Calculated properties

1. bare W(110), surface W atom (bonded to 10 W, and to C of the adsorbate; level with the adsorbate-free surface's top heavy atom; one of 2 alike) beside the adsorbed product of the step CoCp2 → Co(C5H5)* + C5H5*, coverage 0.88 per nm²: r2SCAN on r2SCAN+rVV10 geometries (remark: the product may have lower forms) Bader charge of W (ground state) 0.13 e, Bader charge of W (with the core hole, counting its charge) -0.45 e, range of the initial-state W 4f7/2 shifts over the like atoms (highest less lowest) 0.22 eV